First-principles data

[rSCAN] PdLiKCl6 [P312], (11-20)-oriented surface, 6.3 Å slab: calculated band gap = 2.0 eV
[rev-vdW-DF2] SnPd5As2 [Immm]: calculated band gap = 0.0 eV
[HSE12s] Sn2HfSe6 [P-31m], 2D sheet, 2 ML: calculated band gap = 1.1 eV
[HSEsol] Ir3Mn2CrTi6 [Cmmm]: calculated band gap = 0.0 eV
[BLYP] ε-Ti2N [P4_2/mnm], (001)-oriented surface, 6.0 Å slab: calculated band gap = 0.0 eV
[vdW-DF-cx] 12H-CdI2 [P-3m1], sheet, 2 layers: calculated band gap = 2.4 eV [measured: bulk CdI2 (phase not stated): band gap 3.48 eV]
[HSE] Ge4Bi2TaNbO12 [P1] (remark: doubtful: the cells may differ in a second way, such as a distortion that only some of them made, so their differences needn't come from the stated change): calculated band gap = 2.8 eV
[HSE] Cr2NbMoN4 [P3m1]: calculated band gap = 0.0 eV